Crystal, Case, Theory, Remark, Energy released on adsorbing a free atom from vacuum (positive if exothermic) [eV]
Sb monomer on bare GaAs(110), "adsorption only, no surface reaction", rev-vdW-DF2, the same calculation in r2SCAN+rVV10 missed its lab check, 2.10
single Zn adatom on bare C54-TiSi2(001), reacted surface configurations included, r2SCAN+rVV10, "this method missed its lab check; may include a change of the surface itself; it reacts with the surface, and a lower structure may well be missing; the thin slab distorts; the surface is metastable, as it has a lower form", 1.83
adsorbed Nb monomer on the clean (001) surface of beta-Mo2N, "adsorption only, no surface reaction", RPBE, the same calculation in r2SCAN+rVV10 missed its lab check, 4.60
a single Nb adatom on monolayer WS2, unreacted with the surface, HSE06+D3(BJ)//r2SCAN+rVV10, the same calculation in r2SCAN+rVV10 missed its lab check; the intact adatom is only metastable, 2.28
a single Mg adatom on bare InP(110), unreacted with the surface, rev-vdW-DF2, the same calculation in r2SCAN+rVV10 missed its lab check; the intact adatom is only metastable, 1.49
a single Fe adatom on α-cristobalite SiO2(101) with 4.9 F per nm², unreacted with the surface, rev-vdW-DF2, the same calculation in r2SCAN+rVV10 missed its lab check, 0.16
"a single Sn adatom on TiN(111), with a full layer of O in the places of the next N", unreacted with the surface, RPBE, the same calculation in r2SCAN+rVV10 missed its lab check; an idealized termination, 2.36
isolated Al atom on a single MoSe2 layer, "adsorption only, no surface reaction", rev-vdW-DF2, the same calculation in r2SCAN+rVV10 missed its lab check, 1.36